fluorinated wurtzite-phase ZnO(10-10) carrying 11.9 F/nm², C atom (bonded to H and 2 C; one of 3 alike) of intact adsorbed pyridine, adsorbed at a surface density of 0.75 × 10¹⁴ per cm² by HSE06 ΔSCF on r²SCAN+rVV10 geometries (remark: its lab check passed, but had no case like this; the surface is metastable, as it has a lower form; a bond of the surface opens) => binding energy E_b of the carbon 1s level with respect to the vacuum level of the surface without adsorbates (calibrated to one measured line) 291.90 eV
bare monoclinic HfO2(-111), C atom (in C4H12NSi; bonded to 2 H, N and C; one of 2 alike) of the adsorbed product of the step SiH2(NEt2)2 → SiH2(NEt2)* + NEt2*, coverage 0.76 per nm² by r²SCAN ΔSCF on r²SCAN+rVV10 geometries (remark: its lab check passed, but had no case like this; the product may have lower forms) => binding energy E_b of the carbon 1s level with respect to the vacuum level of the surface without adsorbates (calibrated to one measured line) 291.22 eV
bare monoclinic ZrO2(-111), C atom (bonded to O and W, and to O of the surface) of intact adsorbed W(CO)6, coverage 0.75 per nm² by r²SCAN ΔSCF on r²SCAN+rVV10 geometries (remark: its lab check passed, but had no case like this; less sure, as electrons probably drifted into a level that the hole pulls down) => binding energy E_b of the carbon 1s level with respect to the vacuum level of the surface without adsorbates (calibrated to one measured line) 292.06 eV
hydroxylated (0001) surface of α-Al2O3 with a bridging OH density of 15.3 nm⁻², C atom (bonded to 3 H and C; one of 5 alike) of intact adsorbed Nb(OEt)5, adsorbed at a surface density of 0.73 × 10¹⁴ per cm² by r²SCAN ΔSCF on r²SCAN+rVV10 geometries (remark: its lab check passed, but had no case like this) => binding energy E_b of the carbon 1s level with respect to the vacuum level of the surface without adsorbates (calibrated to one measured line) 289.30 eV
uncovered (111) face of rhodium, C atom (bonded to 2 H, N and C) of intact adsorbed HNEtMe, adsorbed at a surface density of 1.01 × 10¹⁴ per cm² by PBEsol ΔSCF on r²SCAN+rVV10 geometries (remark: its lab check passed, but had no case like this) => BE(C 1s) relative to the Fermi edge with single-line experimental calibration 285.59 eV
amorphous SiO2 surface at a coverage of 4.1 F atoms per nm², C atom (bonded to 3 H and C; one of 4 alike) of intact adsorbed Hf(NEtMe)4, adsorbed at a surface density of 0.69 × 10¹⁴ per cm² by r²SCAN ΔSCF on r²SCAN+rVV10 geometries (remark: its lab check passed, but had no case like this; one small patch, and a learned potential made the glass; the surface is metastable, as it has a lower form) => binding energy E_b of the carbon 1s level with respect to the vacuum level of the surface without adsorbates (calibrated to one measured line) 290.56 eV